Calculated properties

When InAl3Sb2As2 (Cm) (-0.8% biaxial strain in the (010) plane) is calculated with PET-MAD-S 1.6+D3(BJ) (machine-learned potential), the V/N is 26.7 Å^3/atom.

We ran PBEsol on Ti6RhTe2 (P-62m, no. 189) and found that its V/N is 17.4 Å^3/atom.

When ZnCd2STe2 (P3m1, no. 156) is calculated with r2SCAN, the V/N is 29.8 Å^3/atom.

We ran rVV10 on ZrTaSnS6 (P3m1, no. 156) (at 3 GPa) and found that its V/N is 20.8 Å^3/atom.